Q: What does SevenNet-l3i5 (machine-learned potential) give for Ta7W (Cmmm, no. 65)?
A: The lowest q = 0 optical phonon frequency ν_opt (minus sign if imaginary) is 75.51 cm-1.

Task: estimate the r²SCAN result for TaRhCoZn (I-4m2).
Answer: lowest q = 0 optical phonon frequency ν_opt (minus sign if imaginary) 143.1 cm-1

Q: What does PBEsol give for BiLa2Sb2 (Immm, no. 71)?
A: The lowest q = 0 optical phonon frequency ν_opt (minus sign if imaginary) is 54.04 cm-1.

Task: estimate the PBEsol result for PbPtZr (F-43m, no. 216).
Answer: lowest q = 0 optical phonon frequency ν_opt (minus sign if imaginary) 142.7 cm-1, direction-averaged optical dielectric constant 19.70, orientation-averaged phonon thermal conductivity at room temperature 11.12 W/m·K, average lattice thermal conductivity of the isotopically pure crystal at room temperature 11.27 W/m·K, n∞ (orientational average) 4.438 and Δn (ne − no) 0.000

Q: What does LDA give for CdPbF6 (R-3) (+1.5% biaxial strain in the (0001) plane)?
A: The lowest q = 0 optical phonon frequency ν_opt (minus sign if imaginary) is 68.60 cm-1.

Q: What does r²SCAN give for Co3Ir5 (P4/mmm, no. 123)?
A: The lowest q = 0 optical phonon frequency ν_opt (minus sign if imaginary) is 63.33 cm-1.

Task: estimate the AM05 result for F6HfHg (R-3, no. 148) (remark: doubtful: it relaxed to a cell whose proportions differ from the given one's by over 8%).
Answer: lowest q = 0 optical phonon frequency ν_opt (minus sign if imaginary) 71.79 cm-1

Q: What does r²SCAN give for MgGaPO (Pca21)?
A: The lowest q = 0 optical phonon frequency ν_opt (minus sign if imaginary) is 94.28 cm-1, the direction-averaged optical dielectric constant is 6.292 and the n∞ (orientational average) is 2.508.

Task: estimate the r²SCAN result for LaO6TaTi (P-31c, no. 163) ((0001) in-plane biaxial strain of -0.5%).
Answer: lowest q = 0 optical phonon frequency ν_opt (minus sign if imaginary) 14.21 cm-1, direction-averaged optical dielectric constant 4.536, n∞ (orientational average) 2.130 and Δn (ne − no) -0.199

Task: estimate the PBEsol result for Cu3Rh2 (R-3m, no. 166).
Answer: lowest q = 0 optical phonon frequency ν_opt (minus sign if imaginary) 90.16 cm-1

Q: What does AM05 give for GeINaO6 (P312, no. 149) ((0001) in-plane biaxial strain of -3%)?
A: The lowest q = 0 optical phonon frequency ν_opt (minus sign if imaginary) is 146.8 cm-1.

Task: estimate the PET-OMAD-S (machine-learned potential) result for In2STe (Pmn2_1, no. 31).
Answer: lowest q = 0 optical phonon frequency ν_opt (minus sign if imaginary) 30.75 cm-1

Task: estimate the PBEsol result for KNaS4Ta2 (P-3m1, no. 164).
Answer: lowest q = 0 optical phonon frequency ν_opt (minus sign if imaginary) 41.96 cm-1, orientation-averaged phonon thermal conductivity at room temperature 18.27 W/m·K, phonon thermal conductivity perpendicular to the c-axis at room temperature 25.77 W/m·K, c-axis lattice thermal conductivity at room temperature 3.271 W/m·K and average lattice thermal conductivity of the isotopically pure crystal at room temperature 18.52 W/m·K

Q: What does r²SCAN give for GaNOZn (Pca2_1, no. 29)?
A: The lowest q = 0 optical phonon frequency ν_opt (minus sign if imaginary) is 109.7 cm-1, the direction-averaged optical dielectric constant is 4.840 and the n∞ (orientational average) is 2.200.

Q: What does BEEF-vdW give for ScTeBr (C2/m)?
A: The lowest q = 0 optical phonon frequency ν_opt (minus sign if imaginary) is 28.76 cm-1.

Task: estimate the PBEsol result for Hg2SSe (P6_3mc, no. 186).
Answer: lowest q = 0 optical phonon frequency ν_opt (minus sign if imaginary) 18.22 cm-1